Computed values

Within r2SCAN+U, alpha-MnO2 (temperature: 700, grain: 20) is found to have a four-phonon contribution to the total scattering rate of heat-carrying phonons at 700 K (BTE, r2SCAN+U) of 6.5 % and a MFP above which phonons contribute half of κ_L at 700 K from the Boltzmann transport equation with r²SCAN+U of 42.0 nm.